DFT results

## Fe2CdSr2BaO6 [Cm]
PBE results
near-Fermi-level density of states (DOS, window half-width ≈ 0.4 eV): 0.322 states/eV per atom
spin polarization near EF: -45.73 %
maximum atom-resolved spin moment: 2.910 Bohr magnetons

## HfSeTe [Cm]
PBE+D3(BJ) results
near-Fermi-level density of states (DOS, window half-width ≈ 0.4 eV): 0.219 states/eV per atom

## TiMoTe4, Bi substituting for Ti in a sheet, 25% Bi
PBEsol results
near-Fermi-level density of states (DOS, window half-width ≈ 0.4 eV): 0.613 states/eV per atom

## B19 TiPt [Pmma], neutral Ti vacancy, 32-atom cell
PBEsol results
near-Fermi-level density of states (DOS, window half-width ≈ 0.4 eV): 1.003 states/eV per atom

## SnTaSe4 [C2/m]
PBE results
near-Fermi-level density of states (DOS, window half-width ≈ 0.4 eV): 0.321 states/eV per atom

## ZrSnSe4 [P2/m], Bi substituting for Se (next to 2 Sn and 1 Zr), 1 in 16
r²SCAN results
near-Fermi-level density of states (DOS, window half-width ≈ 0.4 eV): 0.241 states/eV per atom

## Mo3CrN4 [P-6m2]
PBEsol results
remark: doubtful
near-Fermi-level density of states (DOS, window half-width ≈ 0.4 eV): 0.549 states/eV per atom

## PdPtSi [C2/m], Zn atom occupying a Pd lattice site, 1 out of 8
LAK results
near-Fermi-level density of states (DOS, window half-width ≈ 0.4 eV): 0.417 states/eV per atom